Simulation summary

* HfTaC2 (hafnium tantalum carbide) in R-3m, neutral Ta monovacancy (V_Ta), 28-atom host supercell: LDA avg. 1NN radial relaxation around the defect (+ outward, − inward) 0.094 Å, maximum host-atom displacement Δr_max 0.102 Å
* (11-20)-oriented ordered ZnS0.5Te0.5 surface in R3m, 6.1 Å thick layer: PET-MAD-S 1.6 (machine-learned potential) surface energy σ 0.36 J/m^2
* alpha-germanium(II) sulfide, 2D sheet, 2L: rVV10 cleavage energy 0.53 J/m^2
* In5GaAs2P4 in P1: PET-OMAD-S (machine-learned potential) modulus of rigidity (Hill average) 29.56 GPa, polycrystalline Young's modulus (Hill) 76.54 GPa, highest phonon frequency at q = 0 for the cell used in the calculation 340.9 cm^-1, mixing energy relative to Ga3AsP2 and In3AsP2 in the Cmc21 structure 4.395 meV atom⁻¹, Voigt-Reuss-Hill Poisson ratio ν_VRH 0.295, Vickers hardness H_V from an empirical formula 4.464 GPa
* ordered W0.5Mo0.5O2 in Cm, 2D sheet, 2L: HSEsol calculated VBM–CBM gap 1.57 eV
* ScCdAlO4 in R3m, neutral Cd vacancy, 28-atom cell, from the pure elements: r²SCAN (remark: doubtful: it includes the strain energy of another functional's geometry) formation energy E_f 5.08 eV
* ordered W0.5Mo0.5S2 in Cm, 2D sheet, layer number N = 1: PET-OMat-S+D3(BJ) (machine-learned potential) cleavage energy 0.49 J/m^2
* Mo2Co in I4/mcm, (101) surface, 9.2 Å film: PBE (remark: doubtful: it includes the strain energy of another functional's geometry) surface energy σ 3.03 J/m^2
* (100)-oriented SnSi2CGe2 surface in Imm2, 5.8 Å thick layer: PET-MAD-S 1.6 (machine-learned potential) surface energy σ 1.22 J/m^2
* Pt3NiS4 in Pmmm, (110) surface, 9.0 Å film: PBE CBM depth below vacuum 5.13 eV
* Pt3In7 intermetallic in Im-3m, neutral Pt self-interstitial (Pt_i), 40-atom host supercell: LDA N(E) within ~0.4 eV of E_F 0.280 states/eV per atom
* VSn2S2Se4 in C2/m, 2D sheet, layer number N = 1: PBE+D3(BJ) calculated VBM–CBM gap 0.00 eV
* Ba2AlSb, (010) film, about 10 Å thick (on the ordered crystal's own axes), with Bi for the outermost Sb: PBEsol N(E) within ~0.2 eV of E_F 0.910 states/eV per atom
* TiSiO4 (titanium orthosilicate) in P2: HSE03 calculated largest E_g near the Fermi energy 5.515 eV, calculated energy separation between the highest filled and lowest empty states 5.515 eV
* ordered SnS1.5Te0.5 in P3m1, neutral Sn monovacancy (V_Sn) (next to 3 S and 3 Te), 24-atom host supercell: PBE+D3(BJ) N(E) within ~0.4 eV of E_F 0.175 states/eV per atom
* ordered Cd0.5Hg0.5Te in P-4m2: Stillinger-Weber (force field) average volume per atom 33.8 A^3/atom
* HgZnS2 in P2: PET-OMAD-S+D3(BJ) (machine-learned potential) modulus of rigidity (Hill average) 26.20 GPa, polycrystalline Young's modulus (Hill) 70.48 GPa, Voigt-Reuss-Hill Poisson ratio ν_VRH 0.345
* InN in F-43m, Ti substituting for In, 1 in 16: LDA calculated energy separation between the highest filled and lowest empty states 0.000 eV
* ScAl in R-3m, under +4.5% of biaxial strain in the (111) plane: LDA N(E) within ~0.4 eV of E_F 0.607 states/eV per atom
* TiPdSi2 (titanium palladium silicide) in P21/m, (010) slab, 5.3 Å thick layer: r²SCAN E_vac − E_F 4.52 eV
* TiMoSe2Te2 in P-6m2, neutral Mo monovacancy (V_Mo), 24-atom host supercell: rev-vdW-DF2 avg. 1NN radial relaxation around the defect (+ outward, − inward) 0.027 Å, maximum host-atom displacement Δr_max 0.052 Å
* Cu4InGa3O8 (copper indium gallium oxide) in P2/m, Zn-for-Cu substitution (Zn_Cu) (site 1 of 2), sublattice concentration 1/8: r²SCAN a 5.334 Å, cell length b 3.051 Å, cell parameter along the c axis 11.52 Å, mean dopant–neighbour distance over the 2 closest atoms 1.917 Å, relative change in volume per atom 1.276 %
* NbMoPt4Si6 (niobium molybdenum platinum silicide) in Pm: PBE N(E) within ~0.4 eV of E_F 0.228 states/eV per atom
* BaPbS2 (barium lead sulfide) in R-3m, (11-20) slab, 6.5 Å thick layer: HSE06@PBE calculated E_g (direct) 1.243 eV